With HSE06, we obtain for the Al–Ta complex (Al_Zr–Ta_Hf) in HfZrO4 (hafnium zirconium oxide) (Pc, no. 7) (polar orthorhombic phase, Hf and Zr in alternate (001) planes, charge -1, spin 1/2, about C1 symmetry, nucleus: Hf with 7 O at 2.04 to 2.25 Å, 3.49 Å from the atom with the most spin) a site spin magnetisation (Voronoi-cell integration) of 0.003 electrons and a d-orbital spin population in the atom's PAW sphere of 0.002 electrons.